Sn5GeSi2 (Cm)
functional: SevenNet-l3i5 (machine-learned potential)
Voigt–Reuss–Hill shear modulus: 18.16 GPa
E_VRH: 48.41 GPa
highest phonon frequency at q = 0 for the cell used in the calculation: 295.9 cm⁻¹
mixing enthalpy with respect to R3m Ge3Si and R3m Sn3Si: 0.341 meV per atom
ν (Hill average): 0.333
empirically predicted hardness HV: 2.741 GPa

NdTaO4 (P2/c)
functional: GGA-PBEsol
maximum site-projected spin moment: 2.811 Bohr magnetons